Computed values

Calculations on PtAuSn2 (P-3m1, No. 164) with DFT-PBEsol yield a formation energy per atom of -0.31 eV/atom.

Calculations on ordered Ta0.5Nb0.5N (Amm2, No. 38) (Amm2 site ordering, fraction of unlike pairs = 42%) with DFT-r2SCAN (remark: doubtful: it includes the strain energy of another functional's geometry) yield a formation energy per atom of -1.30 eV/atom.

With SCAN, we obtain for Sc4Al3N7 (R3m, No. 160) (remark: doubtful: it includes the strain energy of another functional's geometry) a formation energy per atom of -1.84 eV/atom.

Calculations on Mg2Hg2OF6 (Pmmn, No. 59) with PBE+D3(BJ) (remark: doubtful: it includes the strain energy of another functional's geometry) yield a formation energy per atom of -2.29 eV/atom.

With DFT-PBE, we obtain for ordered MgTe0.25Se0.75 (P-43m, No. 215) a formation energy per atom of -1.15 eV/atom.

With DFT (LDA), we obtain for Ag3Zn3AlSn (Pm, No. 6) (remark: doubtful: it includes the strain energy of another functional's geometry) a formation energy per atom of 0.05 eV/atom.

With PET-MAD-S 1.6 (machine-learned potential), we obtain for Zr4MgGeC2 (P-6m2, No. 187) a formation energy per atom of -0.75 eV/atom.

With PET-OMat-S+D3(BJ) (machine-learned potential), we obtain for ScAgBr4 (P2/m, No. 10) a formation energy per atom of -1.48 eV/atom.

With DFT-r2SCAN, we obtain for SrBaZr2O6 (Amm2) a formation energy per atom of -3.57 eV/atom.

Calculations on MoNiGe4 (R-3m, No. 166) with LAK (remark: doubtful: it includes the strain energy of another functional's geometry) yield a formation energy per atom of 0.21 eV/atom.

Calculations on HfTa2NbC4 (Pmm2, No. 25) with DFT-PBEsol yield a formation energy per atom of -0.77 eV/atom.

Calculations on a 2D form of TiReS2Se2 with MACE-MPA-0 (machine-learned potential) yield a formation energy per atom of -0.73 eV/atom.

With DFT-PBE, we obtain for LuYSn6 (P4/mmm, No. 123) a formation energy per atom of -0.38 eV/atom.

Calculations on Hf2ZrSiO8 (Amm2, No. 38) with DFT-PBEsol yield a formation energy per atom of -3.22 eV/atom.

Calculations on Si3Ge8C (Pm, No. 6) with PET-OMat-S (machine-learned potential) yield a formation energy per atom of 0.20 eV/atom.

Calculations on Mg2TiGeO6 (R3, No. 146) with DFT-PBE yield a formation energy per atom of -2.50 eV/atom.